Simulation summary

Cu₂CdTe₃O₈Cl₂ in No. 13 by r2SCAN+U+rVV10 -> ΔHf -1.12 eV/atom
CaLaPd₆ in No. 187 by r2SCAN -> worst-axis ρ0λ 23.4 ×10⁻¹⁶ Ω m²
LiRhAl₂ in No. 225 by r2SCAN -> rhodium 4d density of states at the Fermi energy per eV per rhodium atom 0.43, aluminum 3p density of states at the Fermi energy per eV per aluminum atom 0.39
Rb₃ScF₆ in No. 225 by r2SCAN shifted to the HSE06 gap -> absorption threshold for vertical transitions at α = 10 μm⁻¹ 9.41 eV, linear absorption coefficient (direct transitions, 589 nm) 0.00 per μm, ideal solar cell efficiency for a 0.5 μm thick absorber with direct absorption only 0.0 %